DFT results

r²SCAN gives a Ga atom (neighbours O at 1.82, 1.85 and 1.86 Å; H at 1.63 Å; nearest metal Ga at 3.10 Å; 1.63 Å from the defect) at an O vacancy holding two H (charge 0; as two H on metals; the missing O was bonded to 2 In and 2 Ga; nearest metals Ga at 2.0 Å, Ga at 2.0 Å, In at 2.6 Å, In at 2.6 Å and Ga at 3.5 Å) in indium gallium oxide (amorphous, 2 In per 1 Ga) (remark: such values missed their lab check; a learned potential made the glass) a ⁷¹Ga quadrupolar coupling constant C_Q of 12.4 MHz and an asymmetry η_Q of the quadrupole coupling tensor of 0.57.

r²SCAN gives a Ga atom (bonded to 4 O; to 5 O without the defect; 3.83 Å from the defect) at interstitial H (charge -1; as a hydroxyl; nearest metals Ga at 2.4 Å, Zn at 2.5 Å, Zn at 2.5 Å, Ga at 2.8 Å and Ga at 3.0 Å) in amorphous Ga-Zn oxide (Ga:Zn = 1:1) (remark: such values missed their lab check; a learned potential made the glass; metals trap two of the electrons; the sign means little, as η is near 1) a ⁷¹Ga quadrupolar coupling constant C_Q of 16.3 MHz and an asymmetry η_Q of the quadrupole coupling tensor of 0.91.